Simulation summary

## RhFe₂Sc₃Ge₃ [Amm2]
r2SCAN results
magnetic moment: 0.00 μB per atom

## CeTlRb₂Cl₆ [P2₁/c]
r2SCAN+U results
magnetic moment: 0.10 μB per atom

## ZrV [P4/nmm]
r2SCAN results
magnetic moment: 0.00 μB per atom

## ScFeRu [Imma]
r2SCAN results
magnetic moment: 0.84 μB per atom

## OsRa₂O₆ [Fm3̄m]
r2SCAN results
magnetic moment: 0.00 μB per atom

## Al₂NiS₄ [P4₁22]
r2SCAN results
magnetic moment: 0.00 μB per atom

## ScCoAs [Pnma]
r2SCAN results
magnetic moment: 0.32 μB per atom

## SnRhCoMg [F4̄3m]
r2SCAN results
magnetic moment: 0.00 μB per atom

## Zn₂Ag₃F₈ [C2/m]
r2SCAN results
magnetic moment: 0.08 μB per atom

## Mg₃Sc₂ [R3̄m]
r2SCAN results
magnetic moment: 0.17 μB per atom

## Co2AlB2 [Cmmm]
r2SCAN results
magnetic moment: 0.00 μB per atom

## V6CrRu5 [Immm]
r2SCAN results
magnetic moment: 0.26 μB per atom

## C₁₈H₂₄CuN₂O₁₂ [P1̄]
r2SCAN+rVV10 results
magnetic moment: 0.02 μB per atom

## IrCoTa [P6₃/mmc]
r2SCAN results
magnetic moment: 0.00 μB per atom

## Ti3Cr2Si3 [P63/mcm]
r2SCAN results
magnetic moment: 0.00 μB per atom

## In10RhS10 [Pbam]
r2SCAN+rVV10 results
magnetic moment: 0.05 μB per atom